Calculated properties

When neutral V<sub>W</sub> (site 1 of 2) in C5 Mo2 Ta1 W2 (P3m1) (40-atom cell, from the pure elements) is calculated with MACE-MPA-0 (machine-learned potential), the ΔE<sub>f</sub> is 4.5 eV.
When the (10-10) surface of HfZrN2 (R-3m) (4.6 Å film) is calculated with r²SCAN, the vacuum work function is 3.8 eV.